DFT results

r2SCAN meta-GGA gives Fe17Ni12 (I-43m) a computed VBM–CBM gap of 0.0 eV.
the study of a defect (r²SCAN+rVV10, against HSE06's band edges) gives a substitutional C impurity at the As site (CAs) in In₂CdSiAs₄ (I-42m, tetragonal) a defect formation enthalpy at mid-gap E_F under the growth conditions most favourable to the defect of 2.78 eV.
r2SCAN meta-GGA gives the Ni₆Pr₃Si₂(110) surface (Im-3m, cubic) (remark: on the PrNiSi side of (110), next to Pr) a r2SCAN activation energy for dissociation of adsorbed NH₃ of 0.72 eV and a r2SCAN saddle-point energy for NH₃ dissociation of -0.12 eV.
r2SCAN meta-GGA gives CdCu₂Y₂ (P4/mbm, tetragonal) (remark: the magnetic order is undecided) a net magnetic moment μ of 0.1 μB/atom.
r2SCAN meta-GGA gives BiLiGe₃Te₅ (Cm, monoclinic) a density of 6.17 g/cc, an energy relative to competing phases of 61 meV/atom and a cohesive energy of 2.92 eV/atom.
r2SCAN meta-GGA gives MoZrN (P4/nmm, tetragonal) (wavelength: 633, thickness: 10) a b* component in CIE L*a*b* color space of -7, a C* (CIE L*C*h) of 7, a total solar absorptance of a smooth, flat surface of 48 %, a luminous transmittance in daylight (10 nm film) of 32 %, a hyperbolic bandwidth of 0.00 eV and a difference in reflectivity between polarization directions at a wavelength of 633 nm of 6 points.
r2SCAN meta-GGA predicts that nickel orthotitanate (Ni₂TiO₄) (P4₃22, tetragonal) has a formation energy from the elements of -2.0 eV/atom.
r²SCAN+rVV10 predicts that La₂Si₃O₉ (P6₃/m, hexagonal) has a formation energy from the elements of -3.4 eV/atom.